Calculated properties

wurtzite aluminium nitride, (Ga_Al + N_i) complex, charge +2, spin 1/2, about C1 symmetry, nucleus: Al with 4 N at 1.83 to 1.95 Å, 2.79 Å from the atom with the most spin
functional: hybrid DFT (HSE06)
quadrupole coupling eQVzz/h of ²⁷Al: 18.3 MHz
field-gradient asymmetry η: 0.13
net spin on the atom (in its Voronoi cell): 0.034 electrons
net s spin on the atom (in its PAW sphere): 0.005 electrons
net p spin on the atom (in its PAW sphere): 0.018 electrons
net d spin on the atom (in its PAW sphere): 0.008 electrons

alpha-aluminum(III) oxide, (Hf_Al + Mg_Al) complex, charge +1, spin 1/2, about C1 symmetry, nucleus: Al with 6 O at 1.85 to 1.95 Å, 3.28 Å from the atom with the most spin
functional: DD-PBE0 on HSE06 geometries
remark: the sign means little, as η is near 1
quadrupole coupling eQVzz/h of ²⁷Al: 1.95 MHz